Calculated properties

crystal & symmetry & case & method & remark & result \\
\hline
ordered Hg0.5Zn0.5S & I-42d & point defect Ga_{Zn}, 1 in 8 & PBEsol & - & substitutional energy 0.74 eV \\
MgSn4ZnO6 & Cm & ultrathin sheet, 2 layers & LDA & - & hole effective mass (harmonic mean over directions) 1.825 m_e \\
PbBi2SnO6 & R-3 & point defect Sn_{Pb}^{0}, 40-atom cell, from the pure elements & r2SCAN & - & defect formation energy 0.60 eV \\
Ca2MgSbBi & Cmc21 & neutral Ca-on-Mg antisite, 30-atom cell, from the pure elements & vdW-DF3-opt2 & doubtful: it includes the strain energy of another functional's geometry & defect formation energy -0.32 eV \\
RbLaSiC4N8 & I-4 & - & DD-r2SCANH & - & theoretical widest gap in the density of states around EF 7.084 eV; theoretical gap between the highest occupied and lowest unoccupied levels 7.084 eV \\
A15 trimolybdenum silicide & Pm-3n & point defect Rh_{Si}, 1 in 8 & HSE06 & - & substitutional energy 1.36 eV \\
MgVN2 & R-3m & - & PBEsol+DMFT & - & highest long-lived on-site d-electron moment in the paramagnetic (PM) phase 0.392 μB; maximum short-time (τ = 0) d-shell moment 1.662 μB; m*/m_band 1.468 \\
CaInClBr2(110) surface & Cmcm & 12.2 Å film & HSE06 & - & surface energy γ 0.21 J m⁻² \\
ordered Ta0.1Nb0.9(110) surface & P4/mmm & 4.6 Å film & r2SCAN & - & surface energy γ 2.26 J m⁻² \\
Rb2Li2ThO4 & C2/m & point defect F_{O} (4-fold site), 1 in 16 & SevenNet-l3i5 (machine-learned potential) & - & substitutional energy -0.70 eV \\
YNi2Zn3 & P6/mmm & point defect Sr_{Y}, 1 in 6 & r2SCAN & - & lattice constant a 5.147 angstrom; unit-cell parameter c 3.988 angstrom; mean distance between the dopant and its 18 nearest neighbours 3.205 angstrom; relative change in mean atomic volume 1.395 % \\
Sc6NbO12 & R-3 & point defect H_{i}^{0}, 38-atom cell & PBEsol & - & density of states N(E) averaged over approximately EF ± 0.4 eV 0.487 states/eV per atom \\